Simulation summary

[r2SCAN meta-GGA] In3Al4P4As3 [R3m]: formation energy per atom = -0.53 eV/atom
[DFT-LDA] intermetallic HfFeIrAl [F-43m, #216]: formation energy per atom = -0.82 eV/atom
[revTPSS] lanthanum platinum antimonide LaPtSb [P3m1, #156] (remark: doubtful: it includes the strain energy of another functional's geometry): formation energy per atom = -1.15 eV/atom
[r2SCAN meta-GGA] yttrium cobalt nickel selenide Y2CoNiSe6 [R-3, #148]: formation energy per atom = -1.06 eV/atom
[MS1] Pb4SSe2Te [Cmmm, #65] (remark: doubtful: it includes the strain energy of another functional's geometry): formation energy per atom = -0.45 eV/atom
[PET-MAD-S 1.6 (machine-learned potential)] Al6P3AsSb2 [P3m1, #156]: formation energy per atom = -0.49 eV/atom
[r2SCAN meta-GGA] BaAgZn2Ga [Imm2]: formation energy per atom = -0.27 eV/atom
[HSE06 hybrid DFT] intermetallic TaW5Rh2 [P-4m2, #115] (remark: doubtful: it includes the strain energy of another functional's geometry): formation energy per atom = 0.02 eV/atom
[DFT (PBEsol)] hafnium vanadium nitride HfV2N [P4/nmm, #129]: formation energy per atom = -0.95 eV/atom
[PET-MAD-S 1.6 (machine-learned potential)] intermetallic Sc2CuIn [P4/mmm, #123]: formation energy per atom = -0.42 eV/atom
[PET-OMat-S (machine-learned potential)] intermetallic ReFeNi [P3m1, #156] (remark: not the ground state): formation energy per atom = 0.16 eV/atom
[HSE06 hybrid DFT] silver silicide Ag3Si2 [R-3m, #166]: formation energy per atom = 0.31 eV/atom
[r2SCAN+rVV10] NbSnSeTe3 [P3m1, #156]: formation energy per atom = -0.30 eV/atom
[DFT (PBEsol)] zinc indium bismuth telluride ZnIn3BiTe4 [P1, #1]: formation energy per atom = -0.23 eV/atom
[SevenNet-l3i5 (machine-learned potential)] Ca2Cu2SbAs [Imma, #74]: formation energy per atom = -0.68 eV/atom
[PET-OMAD-S (machine-learned potential)] AlGa3AsSb3 [Pmm2, #25]: formation energy per atom = -0.17 eV/atom
[r2SCAN meta-GGA] copper cadmium gallium telluride CuCd2GaTe4 [I-42m, #121]: formation energy per atom = -0.43 eV/atom
[PET-OMat-S (machine-learned potential)] Sr2GeTe5 [Cm, #8]: formation energy per atom = -0.79 eV/atom
[BLYP] intermetallic SrMgZrPt2 [I-4m2, #119]: formation energy per atom = -1.04 eV/atom
[r2SCAN meta-GGA] MgLa2Y [P4mm]: formation energy per atom = -0.04 eV/atom
[r2SCAN meta-GGA] lanthanum gadolinium aluminum telluride LaGd2Al3Te6 [P1, #1]: formation energy per atom = -1.12 eV/atom
[DFT (PBEsol)] TiCoAl [I4mm]: formation energy per atom = -0.46 eV/atom
[r2SCAN meta-GGA] intermetallic TiNi3Zn2 [P4/mmm, #123]: formation energy per atom = -0.30 eV/atom
[DFT-LDA] lanthanum lutetium oxide La4Lu2O9 [P-3m1, #164] (remark: doubtful: it includes the strain energy of another functional's geometry): formation energy per atom = -3.77 eV/atom